Computed values

At the DD-PBE0 on HSE06 geometries level, F on O's site next to Sr on Zr's site in monoclinic ZrO2 (space group P21/c) (charge 0, spin 1/2, on the O site with 3 Zr at a mean 2.09 Å, about C1 symmetry, nucleus: Zr with 7 O at 2.04 to 2.31 Å, 3.94 Å from the atom with the most spin) (remark: this charge is never the stable one) shows a Voronoi spin population of the atom of 0.007 electrons. According to r2SCAN meta-GGA, a S_O center in Al₂MgO₄ spinel (space group Fd3̄m) has a S–O nearest-neighbour bond length for charge +4 of 1.66 Å, an off-centre displacement of the S atom at charge +4 of 1.67 Å, a S–O nearest-neighbour bond length for charge +2 of 1.78 Å, an off-centre displacement of the S atom at charge +2 of 0.62 Å, a S–Al nearest-neighbour bond length for charge +1 of 2.29 Å and an off-centre displacement of the S atom at charge +1 of 0.47 Å. At the PBEsol on HSE06 geometries level, the In_Ga–Zn_Ga pair in wurtzite GaN (space group P6₃mc) (charge 0, spin 1/2, about Cs symmetry, nucleus: Ga with 4 N at 1.94 to 1.96 Å, 1.94 Å from the atom with the most spin) shows a ⁶⁹Ga nuclear quadrupole coupling eQV_zz/h of 8.60 MHz and a Voronoi spin population of the atom of -0.002 electrons. According to r2SCAN molecular dynamics, the recoil ejection of Hf from the surface of reconstructed m-HfO₂(001) with S_O substitutions at 8.5 nm⁻², introduced after reconstruction of the bare surface (surface-normal outward recoil, Hf with 2 Hf-O / 4 Hf-S bonds to the surface, 1.38 Å below the topmost atom, lateral cell 1.06 nm², 0 K) (remark: not checked against measurements; may be off, as the trajectory didn't conserve energy well; it passes close to another atom; from the kinematics of one elastic head-on hit from behind, so not a sputtering threshold) has a He ion energy at which the maximum energy transfer equals the threshold recoil energy of 160 eV, a Ne ion energy at which the maximum energy transfer equals the threshold recoil energy of 37.6 eV, an Ar ion energy at which the maximum energy transfer equals the threshold recoil energy of 23.0 eV, a Kr ion energy at which the maximum energy transfer equals the threshold recoil energy of 15.8 eV, a Xe ion energy at which the maximum energy transfer equals the threshold recoil energy of 14.1 eV and an electron energy E_e required to produce the threshold recoil in a head-on elastic collision of 673 keV.